Simulation summary

compound	symmetry	method	mean density of states in a window of roughly ±0.2 eV centred on E$_{F}$ [states/eV per atom]
AlW4Mo5	P4/mmm	r2SCAN	0.687